Simulation summary

With DFT (PBEsol), we obtain for YNbO4 (P-4m2) (at 4 GPa) (remark: doubtful) a directionally averaged hole effective mass (harmonic mean) of 1.370 m_0. Calculations on Lu2YAlO6 (I4/m, no. 87) with DFT (PBEsol) (remark: doubtful) yield a directionally averaged hole effective mass (harmonic mean) of 1.245 m_0.